Q: What does DD-r2SCAN give for the (Va_O + Al_Zn) complex in InGaZnO4 (#10) (no cation disorder, O site with first shell of 3 In + 1 Zn at mean distance 2.12 Å, net spin moment 0 μB in charge state +3 and 1 μB in charge state +2) (remark: one charge is never the lowest (negative U); the pair isn't bound at some charges; from an extrapolated curve; such barriers missed their lab check, and real ones can be far lower)?
A: The classical barrier for electron capture at charge state +3 (configuration-coordinate diagram) is 0.01 eV, the Marcus barrier for electron capture in charge state +3 is 0.00 eV and the hole capture barrier from Marcus theory (initial charge state +2) is 1.21 eV.

Task: estimate the rev-vdW-DF2 result for the band of the twist of CH2 bonded to C and N (mixed with the rock of CH3 bonded to C; the lower in wavenumber of 2 such; one mode per cell) at the reacting site after the step O-H* + Hf(NEtMe)4 → O-Hf(NEtMe)3* + HNEtMe on Q³ α-cristobalite SiO2(101) surface (4.9 SiOH nm⁻²) (in-plane cell area of 1.6 nm²) (remark: such values missed their lab check in r2SCAN+rVV10; the product may have lower forms).
Answer: harmonic vibrational frequency 1245 cm⁻¹